We ran HSE on cotunnite-type ZrO2 [Pnma] and found that its calculated band gap is 4.44 eV. Experimentally, ZrO2 (phase not stated) has a band gap of 5.8 eV (indirect).
We ran r2SCAN+rVV10 on the (10-10) surface of (SF<sub>3</sub>)(BF<sub>4</sub>) (trifluorosulfonium tetrafluoroborate) [No. 186] and found that its surface energy is 0.16 J/m².
We ran phonons alone in r2SCAN, at 300 K on Ni<sub>2</sub>Be<sub>3</sub>Si [No. 160] and found that its mean free path of electrons at 300 K in r2SCAN is 8.5 nm.
We ran r2SCAN, for the best-conducting or the mean polarisation on ordered LiCu<sub>2</sub>Ge<sub>0.25</sub>Si<sub>0.75</sub> [No. 221] and found that its energy of the lowest plasmon for the best-conducting or the mean polarisation is 2.09 eV.
When Li<sub>3</sub>MgHf<sub>12</sub>N<sub>16</sub> [No. 38] is calculated with r2SCAN, for the best-conducting or the mean polarisation, the energy of the lowest plasmon for the best-conducting or the mean polarisation is 2.12 eV.
We ran r²SCAN on MgOs<sub>2</sub>O<sub>6</sub> [No. 136] and found that its shear modulus is 92 GPa and its Young's modulus is 241 GPa.
When the (1 0 0) surface of Lu<sub>2</sub>BiGa<sub>3</sub>Mo<sub>2</sub>O<sub>12</sub> [No. 142] is calculated with r2SCAN+U (remark: may be polar), the surface energy is 1.48 J/m².
We ran r2SCAN+rVV10 on ordered Cd<sub>0.75</sub>Zn<sub>0.25</sub>S [No. 121] and found that its volume is 23.5 Å³ per atom.
When CsLaS2 [R-3m] is calculated with r2SCAN+rVV10, the energy of formation is -2.19 eV per atom.
When V<sub>2</sub>Be<sub>3</sub>Zn [No. 194] is calculated with r²SCAN, the volume is 10.6 Å³ per atom.
We ran r²SCAN on ScPt<sub>2</sub>Pb [No. 194] and found that its density is 13.65 g/cm³, its energy above competing phases is 161 meV/atom, its cohesive energy is 5.30 eV/atom and its states at Fermi level is 0.50 per eV per atom.
When the (111) surface of Cu12FeAl3S16 [I-43m] is calculated with r²SCAN, the surface energy is 0.62 J/m².